First-principles data

| compound | space group | case | theory | remark | result |
|---|---|---|---|---|---|
| monoclinic Ni10WCr | Cm, #8 | - | DFT (PBEsol) | - | mean atomic volume 10.8 Å³ per atom |
| monoclinic SnZnAg2S3Te | Cm, #8 | +3% shear strain between [100] and [010] | DFT (r2SCAN) | - | strain energy per atom 0.586 meV/atom; tangential stress 0.252 GPa |
| hexagonal NbNaTe2 | P-6m2, #187 | - | LAK | - | calculated band gap 0.55 eV |
| Hf5Ru4Co | P4/mmm | - | BLYP | doubtful: it includes the strain energy of another functional's geometry | E_form -0.69 eV atom⁻¹ |